Computed values

At the r²SCAN level, RhMoTa$_{2}$ (Fm-3m, cubic) shows a small-sphere absorption in water over the 400–700 nm range of 7.1 μm²/μm³ and a small-sphere absorption in water over the 700–1350 nm range of 4.3 μm²/μm³.
According to r²SCAN, In$_{4}$Ni$_{4}$Y$_{3}$ (Immm, orthorhombic) has a small-sphere absorption in water over the 400–700 nm range of 17 μm²/μm³ and a small-sphere absorption in water over the 700–1350 nm range of 6.0 μm²/μm³.
At the r²SCAN level, Co$_{21}$B$_{6}$Sb$_{2}$ (Fm-3m, cubic) shows a small-sphere absorption in water over the 400–700 nm range of 14 μm²/μm³ and a small-sphere absorption in water over the 700–1350 nm range of 4.7 μm²/μm³.
At the r²SCAN level, TaAlB4 (Immm) shows a small-sphere absorption in water over the 400–700 nm range of 15 μm²/μm³ and a small-sphere absorption in water over the 700–1350 nm range of 6.0 μm²/μm³.